When H<sub>i</sub> in m-HfO<sub>2</sub> (net magnetization 0 μB (q = +1), 1 μB (q = 0), metastable geometry for q = 0) is calculated with r²SCAN (remark: one charge is never the lowest (negative U); one charge would lose its carrier to a band; from an extrapolated curve; such values missed their lab check), the relaxation energy (charge 0, from the geometry of charge +1) is 0.59 eV and the Huang Rhys factor (charge 0, from the geometry of charge +1) is 18.